Computed values

According to DFT (r2SCAN), interstitial F at the Σ5 (310)[001] symmetric tilt grain boundary in L12 Al3Sc (most stable site, one solute atom per 1.06 nm²) has a shortest F-Al distance from the solute of 1.88 angstrom, a shortest F-Sc distance from the solute of 2.13 angstrom and a Voronoi volume of the F solute of 14.7 Å3.